Simulation summary

1. orthorhombic ordered W0.25Mo0.75Te2 (No. 44), (010) biaxial strain, ε = +1.5%: r2SCAN+rVV10 lattice parameter a 3.595 Å, b-axis length 28.15 Å, unit-cell edge length c 6.227 Å, crystal density 7.866 g cm⁻³, mean nearest-neighbour (NN) spacing 2.731 Å, min. Mo–1NN distance 2.731 Å
2. orthorhombic ordered Ga0.2Al0.8N (No. 71), +3% strain applied along the [010] axis: r2SCAN meta-GGA lattice parameter a 2.858 Å, b-axis length 4.197 Å, unit-cell edge length c 14.30 Å, crystal density 4.797 g cm⁻³, mean nearest-neighbour (NN) spacing 2.011 Å, min. Ga–1NN distance 2.064 Å
3. hexagonal TiNbCAs (No. 187): r2SCAN meta-GGA lattice parameter a 3.273 Å, unit-cell edge length c 11.86 Å, crystal density 6.871 g cm⁻³, mean nearest-neighbour (NN) spacing 2.306 Å
4. BaGe2 (P-3m1): r2SCAN meta-GGA lattice parameter a 4.243 Å, unit-cell edge length c 5.370 Å, crystal density 5.604 g cm⁻³, mean nearest-neighbour (NN) spacing 2.849 Å; vs experimental value: BaGe2 (orthorhombic BaSi2 type, Pnma): density = 5.14 g/cm³
5. W2Mo2GeSi7 (P4mm): r2SCAN meta-GGA lattice parameter a 3.221 Å, unit-cell edge length c 15.72 Å, crystal density 8.437 g cm⁻³, mean nearest-neighbour (NN) spacing 2.589 Å
6. rhombohedral Mg2Hg3STe4 (No. 160): r2SCAN meta-GGA lattice parameter a 4.540 Å, unit-cell edge length c 55.20 Å, crystal density 6.031 g cm⁻³, mean nearest-neighbour (NN) spacing 2.735 Å
7. orthorhombic Ti2VSi2Ge (No. 65): r2SCAN meta-GGA lattice parameter a 3.548 Å, b-axis length 4.313 Å, unit-cell edge length c 11.21 Å, crystal density 5.334 g cm⁻³, mean nearest-neighbour (NN) spacing 2.548 Å
8. trigonal GaB2P2Sb (No. 156), under 10 GPa pressure: r2SCAN meta-GGA lattice parameter a 3.502 Å, unit-cell edge length c 8.704 Å, crystal density 4.939 g cm⁻³, mean nearest-neighbour (NN) spacing 2.067 Å, min. Ga–1NN distance 2.220 Å, first-shell Ga bond distance (max.) 2.282 Å
9. tetragonal YPd2Ge2 (No. 139): r2SCAN meta-GGA lattice parameter a 4.242 Å, unit-cell edge length c 10.12 Å, crystal density 8.154 g cm⁻³, mean nearest-neighbour (NN) spacing 2.615 Å, min. Y–1NN distance 3.235 Å, first-shell Y bond distance (max.) 3.301 Å
10. monoclinic WNbS2Te2 (No. 8): r2SCAN+rVV10 lattice parameter a 5.945 Å, b-axis length 3.432 Å, unit-cell edge length c 13.44 Å, crystal density 7.298 g cm⁻³, mean nearest-neighbour (NN) spacing 2.552 Å, avg. distance from Te to its 3 NNs 2.756 Å
11. trigonal Cd3SnS2Te2 (No. 156), under 6 GPa pressure: HSE06 hybrid DFT lattice parameter a 4.143 Å, unit-cell edge length c 15.22 Å, crystal density 5.691 g cm⁻³, mean nearest-neighbour (NN) spacing 2.599 Å, mean distance d_avg of the 4 nearest atoms from the Sn site 2.918 Å
12. Ga2SbBi (I-42d): r2SCAN meta-GGA lattice parameter a 6.242 Å, unit-cell edge length c 12.47 Å, crystal density 6.426 g cm⁻³, mean nearest-neighbour (NN) spacing 2.684 Å